First-principles data

cubic Co2CuNb (space group Fm-3m) / DFT-HSE06 (remark: doubtful: a missing or small moment may come from starting with too little spin, or none) / density of states within about 0.2 eV of the Fermi level 0.162 states/eV per atom / mean Fermi velocity 3.861 10⁵ m/s / shear modulus (Hill average) 87.20 GPa / Young's modulus (Hill average) 232.1 GPa / elastic constant C11 286.5 GPa / elastic constant C12 199.2 GPa